DFT results

* BaMgO2 [Cmcm], Li on Mg's site: HSE06 (remark: further charges may be stable) transition level above valence band (0/-1) 0.70 eV, transition level below conduction band (0/-1) 3.99 eV
* La3InO6 [Cmc21], self-trapped electron: r²SCAN trapping energy 0.26 eV, level below conduction band 1.56 eV, distortion energy 1.30 eV
* MgCu2-type ScNi₂(1 1 0) surface, top layer Ni, then ScNi and, on the other side, top layer ScNi, then Ni: r²SCAN mean surface energy 2.12 J/m², mean tensile surface stress averaged over directions 0.9 N/m
* SrMo3O6(PO4)2 [P21/m], (100) surface, ending in Sr over O, from the bulk band edges: r2SCAN+U ionization potential 4.58 eV
* Ba₃Sc₄O₉(011̄2) surface [R3̄], top layer half a plane of BaO, then O, from the bulk band edges: r²SCAN ionization potential 4.38 eV
* cotunnite (lead dichloride) [Pnma], V_Pb migration, ion charge: 2, path: the easiest: r2SCAN+rVV10 on a learned potential's paths migration barrier 0.88 eV
* Hf₃Fe₂Si₃(0 0 1) surface [Cmcm], top layer Hf, then Fe: r²SCAN work function 3.80 eV
* chalcopyrite AIS(1 0 1) surface [I4̄2d], top layer Ag, then S, from the bulk band edges: HSE06 electron affinity 4.79 eV
* ZnS, Na migration by the interstitial mechanism, zinc-blende, charge +1: HSE06 (remark: this method missed its lab check) migration barrier (in all three dimensions) 0.99 eV
* Sr4Ta2O9 [P63/m]: r²SCAN energy of formation -3.27 eV per atom
* Ag₀.₇₅Li₀.₂₅TaO₃ [R3c], disordered solid solution: HSE06 theoretical band gap with spin-orbit coupling 3.66 eV, theoretical least direct gap 3.83 eV
* indium oxide bromide (InOBr) [Pmmn]: r2SCAN+rVV10 exfoliation energy 14.1 meV/Å², exfoliation energy 34 meV/atom, layer ionisation energy 7.55 eV, layer electron affinity 4.50 eV
* Cu₂ZnSnTe₂Se₂(0 0 1) surface [C2], top layer Te, then Zn: r2SCAN+rVV10 work function 5.39 eV
* YSc₃O₆ [P2₁/m], Sc vacancy (VSc), 2e site (0.45, 0.25, 0.33): HSE06 (remark: further charges may be stable) transition level above valence band (+1/-1) 0.86 eV, transition level below conduction band (+1/-1) 3.41 eV, transition level above valence band (-1/-2) 1.18 eV, transition level below conduction band (-1/-2) 3.09 eV, transition level above valence band (-2/-3) 1.22 eV, transition level below conduction band (-2/-3) 3.05 eV
* hafnium dioxide (HfO₂) [Pca2₁], Ag interstitial defect (Agᵢ): r2SCAN with HSE06 band edges (remark: further charges may be stable) emission width at 300 K (hole capture at charge -1) 0.62 eV
* Sr2MgRhO6 [I4/m], (101) surface, ending in half a plane of Mg over O, from the bulk band edges: HSE06 electron affinity 4.01 eV